Simulation summary

- Mo2SSe3 (space group P3m1): HSE calculated largest eigenvalue gap in the neighborhood of the Fermi level 1.274 eV, calculated gap between the highest occupied and lowest unoccupied levels 1.274 eV
- Ga2NAs(11-20) surface (space group R3m), 3.6 Å thin film: GGA-PBE (remark: doubtful: it includes the strain energy of another functional's geometry) specific surface energy 0.11 J/m²
- Li4TeSeO8 (space group Amm2): r²SCAN (remark: doubtful) hole effective mass (harmonic mean over directions) 2.546 m₀
- CoPd2Ni2(110) surface (space group I4mm), 5.6 Å thin film: GGA-PBEsol total magnetic moment per atom 0.83 μB/atom
- Hg2AsI(11-20) surface (space group R3m), 8.9 Å thin film: r²SCAN ionization energy 5.28 eV
- D0a TaNi3(100) surface, 4.2 Å thin film: GGA-PBE work function Φ 4.86 eV
- Mg2CdZnO4 (space group Pmm2, orthorhombic), B substitutional on Zn, site fraction 1/4: r²SCAN ΔE_sub 0.96 eV
- LaBiAl2O6 (space group R32), point defect Mg_{Bi}, site fraction 1/4: GGA-PBEsol ΔE_sub -0.86 eV